According to DFT (r2SCAN), ThCo2SiC [Cmcm] has a N_6d(EF) of Th in states/(eV·Th atom) of 0.42, a N_5f(EF) of Th in states/(eV·Th atom) of 0.24, a N_3d(EF) of Co in states/(eV·Co atom) of 0.71, a N_3p(EF) of Si in states/(eV·Si atom) of 0.18 and a N_2p(EF) of C in states/(eV·C atom) of 0.33.
At the DFT (r2SCAN) level, Y2Pd3Al9 [C2/c] shows a V/N of 17 Å³/atom.
According to DFT (r2SCAN), Hf5MoSi4 [P4/m] has a closest Si–Si contact distance of 2.42 Å, a NN Hf–Si separation of 2.68 Å and a NN Mo–Si separation of 2.69 Å.
According to DFT (r2SCAN), UNiB4 [I4/mmm] has a number of electrons in occupied 6d states per U atom of 2.6, a band center ε_6d − EF of occupied U states of -4.20 eV, a number of electrons in occupied 5f states per U atom of 2.8, a band center ε_5f − EF of occupied U states of -0.88 eV, a number of electrons in occupied 3d states per Ni atom of 8.6 and a band center ε_3d − EF of occupied Ni states of -2.65 eV.